| crystal | symmetry | system | method | remark | result | expt. |
|---|---|---|---|---|---|---|
| Al2GaInPN3 | #6 | - | PBE | - | ΔE_mix vs. Pm InGaAl2N4 and Pm InGaAl2P4 219.1 meV per atom | - |
| Ti2CN | #123 | (110) facet, 10.7 Å film | MACE-MPA-0 (machine-learned potential) | - | surface formation energy 1.95 J m⁻² | - |
| ordered Cd0.5Mg0.5Te | #156 | (11-20) facet, 9.3 Å film | PBE | - | VBM depth below vacuum 5.64 eV | - |
| Ni3P2Cl2 | #12 | (010) facet, 7.9 Å film | PBE | - | E_vac − EF 5.45 eV | - |
| zinc-blende tin monocarbide | - | - | optB88-vdW | - | Poisson's ratio (Voigt–Reuss–Hill average) 0.189; polycrystalline P-wave velocity 6.019 km s⁻¹; aggregate shear-wave velocity VS 3.727 km s⁻¹; θD from elastic constants 478.9 K | - |
| zinc-blende GaN | F-43m | (110) surface, 11.3 Å film | PBE0@PBE | - | calculated min. direct gap 3.288 eV | bulk GaN (cubic, F-43m): band gap 3.3 eV |
| CoFe3 | #166 | substitutional Zn on the Co site (Zn(Co)), 12.5% Zn | LDA | - | a 7.809 angstrom; c lattice constant 2.392 angstrom; average nearest-neighbor distance at the 8-coordinate dopant site 2.433 angstrom; relative change in mean atomic volume 0.378 % | - |
| Pd | Fm-3m | (111) surface, 9.0 Å film | WC | doubtful: it includes the strain energy of another functional's geometry | surface formation energy 1.68 J m⁻² | Pd (fcc, Fm-3m): mean surface energy 2.1 J/m² |
| AuNi | #166 | - | PBEsol | - | density of states within about 0.2 eV of the Fermi energy 1.299 states/eV per atom; Fermi-surface average of vF 2.897 10⁵ m/s; spin polarization P close to the Fermi level -68.85 %; max. atomic spin moment ms 0.483 Bohr magnetons | - |
| alpha-cristobalite GeO2 | P41212 | (001) surface, 5.4 Å film | PBEsol+D3(BJ) | - | electron affinity χ 6.02 eV | - |
| LaCu2 | P6/mmm | (10-11) surface, 13.2 Å film | PBE+D3(BJ) | - | calculated bandgap energy 0.00 eV | - |
| AgAl | R-3m | (11-20) surface, 7.4 Å film | EAM (force field) | - | surface formation energy 1.13 J m⁻² | - |
| HgPbSeTe | #186 | 2D sheet, 1 layer | PBE+D3 | - | calculated bandgap energy 0.42 eV | - |
| CaF2 | Fm-3m | neutral Ca vacancy, 24-atom cell, Ca-rich | LDA | doubtful: it includes the strain energy of another functional's geometry | formation energy 14.77 eV | - |
| CoFeSi2 | #4 | - | HSE03 | doubtful: so small a gap may close between the k-points | calculated bandgap energy 0.09 eV | - |
| Al5In2AsSb3P3 | #8 | - | LDA | - | orientationally averaged effective hole mass (harmonic average) 0.293 mₑ | - |
| FeVBr6 | #146 | 2D sheet, 1 layer | rev-vdW-DF2 | not the ground state | E_vac − EF 5.98 eV | - |
| Ga4In2SeS5 | - | neutral S-site vacancy (V(S)) (site 1 of 5) in a sheet, 36-atom cell | r²SCAN | - | thickness between the outermost atoms 5.133 angstrom; average nearest-neighbor outward relaxation at the defect site -0.162 angstrom; max. displacement of host atoms 0.382 angstrom | - |
| elemental iron (Fe) | #225 | (001) facet, 8.5 Å film | PBE | doubtful | E_vac − EF 4.34 eV | Fe (bcc, Im-3m): work function 4.68 eV (single crystal, (001) face) |
| orthorhombic diantimony triselenide | #62 | substitutional I on the Se site (I(Se)) (3-fold site), 1 in 24 | MACE-MPA-0+D3(BJ) (machine-learned potential) | - | energy of substitution -0.29 eV | - |
| Sr2RbCsCl6 | #38 | - | PBE | - | static dielectric constant κ 6.8 | - |
| AuCo | #123 | (110) facet, 3.9 Å film | PBE | - | E_vac − EF 5.07 eV | - |
| Li2PtF6 | P42/mnm | - | LDA | - | calculated min. direct gap 2.435 eV | - |
| HfVSe4 | C2/m | - | PBE+D3(BJ) | - | density of states within about 0.2 eV of the Fermi energy 0.481 states/eV per atom; spin polarization P close to the Fermi level 70.30 %; max. atomic spin moment ms 1.221 Bohr magnetons | - |